DFT results

Compound, Symmetry, Case, Functional, Remark, Weak-field ordinary Hall coefficient at 295 K with the magnetic field along the a axis [×10⁻¹⁰ m³/C], low-field ordinary Hall constant at 295 K for a field applied along the b direction (positive if hole-like) [×10⁻¹⁰ m³/C], Weak-field ordinary Hall constant at 295 K for a c-axis field (positive if hole-like) [×10⁻¹⁰ m³/C], Orientationally averaged weak-field ordinary Hall coefficient at 295 K [×10⁻¹⁰ m³/C]
CaRhIn₄, Pmma, "relaxed using the r2SCAN functional, b the shortest axis and a the longest", HSE06 + Boltzmann transport with a constant relaxation time, the same calculation in r2SCAN missed its lab check on Hall coefficients for a constant mean free path, 7.21, 10.0, 7.61, 8.28